Computed values

r²SCAN gives a Zn_Hg center in beta-HgS (space group F-43m) (6.25% Zn-doped) a lattice parameter a of 5.893 Å, a ⟨d⟩ from the doped site to its 4 NNs of 2.358 Å and a relative change in mean atomic volume of -1.808 %.